First-principles data

At the optB88-vdW level, a nanosheet of molysite (Cl3Fe) (R-3, #148) (1L nanosheet) (remark: not the ground state) shows an electron affinity χ of 7.00 eV.
At the RPBE level, neutral antisite C on the Ge sublattice (CGe) (next to 4 Ge) in CGe3 (P-4m2, #115) (supercell size: 32 atoms, chemical potential limit: Ge-rich) (remark: doubtful: it includes the strain energy of another functional's geometry) shows a defect formation energy of -1.88 eV.